Ga3AsSb2 [I-4m2], -3% isotropic strain within the (001) plane
functional: DFT-PBEsol
atomic volume: 25.7 Å3/atom